Calculated properties

crystal, space group, system, method, remark, mean outward shift of the defect site's first shell of neighbours [Å], largest shift of a host atom [Å]
Ge2PbC3, P3m1, "neutral Ge vacancy (site 2 of 2), 24-atom cell", DFT (r2SCAN), -, 0.110, 0.295
NbW2SnS8, P-6m2, "neutral W vacancy (VW), 36-atom supercell", r2SCAN+rVV10, -, 0.089, 0.323
tetragonal ZrAl3, -, "neutral Al vacancy (VAl) (site 3 of 3), 40-atom supercell", DFT (r2SCAN), -, -0.008, 0.052
LaScSb, I4/mmm, "neutral Sc-on-La antisite, 30-atom cell", DFT-PBEsol, -, -0.079, 0.104
MgCd3Zn4O8, Cm, "neutral Zn vacancy (VZn) (site 3 of 3), 32-atom supercell", DFT-PBEsol, -, 0.168, 0.332
YLaSb2Te2, P4mm, "neutral Sb vacancy (VSb), 24-atom supercell", DFT-PBEsol, -, -0.045, 0.111
C15 TiCo2, -, "neutral Ti vacancy (VTi), 24-atom supercell", DFT-PBEsol, -, -0.036, 0.253
Na3AgIn2, Fd-3m, "neutral Na antisite on the In site (NaIn), 24-atom supercell", DFT-PBEsol, -, 0.044, 0.121
TaNbS2Te2, P-6m2, "neutral Te vacancy (VTe), 24-atom supercell", PBE+D3(BJ), -, -0.247, 0.279
IrRhPt6, P-6m2, "neutral Pt vacancy (VPt) (site 1 of 2), 24-atom supercell", DFT (r2SCAN), "doubtful: the cells may differ in a second way, such as a distortion that only some of them made, so their differences needn't come from the stated change", -0.050, 0.412
rhombohedral LaGaO3, R-3c, "neutral La vacancy, 30-atom cell", DFT-PBEsol, -, 0.196, 0.196
ordered Sn0.4Si0.6, R3m, "neutral Si vacancy (VSi) (site 6 of 6), 30-atom supercell", DFT-PBEsol, -, -0.459, 0.780
MoP, P3m1, "neutral Mo vacancy (VMo), +1.2% biaxial strain in the (0001) plane, 36-atom supercell", DFT-PBEsol, -, -0.044, 0.052
GaAlInN3, P3m1, "neutral Al-on-Ga antisite, 24-atom cell", DFT-PBEsol, -, -0.034, 0.034
NbWSi4, Cmmm, "neutral Si vacancy (VSi) (next to 3 Nb, 5 Si and 2 W), 36-atom supercell", DFT-PBEsol, -, 0.009, 0.077
Nb3CN2, Amm2, "neutral N antisite on the C site (NC), 30-atom supercell", DFT (r2SCAN), -, 0.002, 0.011
Ge7Si, P3m1, "neutral Ge vacancy (site 6 of 7), 32-atom cell", DFT-PBE, -, -0.239, 0.258
Ga2NAs, P3m1, "neutral N vacancy (site 2 of 2), 32-atom cell", DFT-PBE, -, -0.036, 0.445
Sc4Ir7Si6, Im-3m, "neutral Sc vacancy (VSc), 34-atom supercell", DFT (r2SCAN), -, -0.051, 0.094
Si4GeC3, P-43m, "neutral Ge antisite on the Si site (GeSi), 32-atom supercell", DFT-PBEsol, -, 0.077, 0.084
Si7CGe6, R3m, "neutral Si vacancy (VSi) (site 3 of 7), 42-atom supercell", DFT-PBEsol, -, 0.452, 0.753
LiCu2P2, I4/mmm, "neutral Cu antisite on the P site (CuP), 25-atom supercell", DFT-PBE, -, 0.089, 0.165
Ga2AlPAs2, P3m1, "neutral Ga antisite on the As site (GaAs) (next to 3 Al and 1 Ga), 24-atom supercell", DFT-PBE, -, 0.036, 0.061
WN, P63mc, "neutral W vacancy (VW), 36-atom supercell", DFT-PBE, -, 0.068, 0.271
Li4SrSe2I2, P4/mmm, "neutral I vacancy (VI) (8-fold site), 36-atom supercell", DFT-PBEsol, -, -0.040, 0.059
Ga2Al3P2As3, Cm, "neutral Al vacancy (VAl) (site 2 of 3), 30-atom supercell", DFT-PBE, -, -0.143, 0.200
ordered Sn0.5Ge0.5O2, Cmmm, "neutral Ge vacancy (VGe), 24-atom supercell", DFT-PBE, -, 0.157, 0.258
Zn6S5Se, P1, "neutral Zn vacancy (VZn) (site 4 of 6), 24-atom supercell", DFT-PBE, -, -0.083, 0.170
MoRu, P-6m2, "neutral Ru vacancy (VRu), 36-atom supercell", DFT-PBE, -, -0.005, 0.051
CuInSn2P4, I-4, "neutral Sn vacancy (site 1 of 2), 32-atom cell", DFT-PBEsol, -, -0.287, 0.294
TaNbN2, P-6m2, "neutral Nb-on-Ta antisite, 36-atom cell", DFT-PBEsol, -, 0.010, 0.011
Hf2Sn2S7Se, Cm, "neutral Se antisite on the S site (SeS) (site 1 of 5), 24-atom supercell", DFT (r2SCAN), -, 0.008, 0.139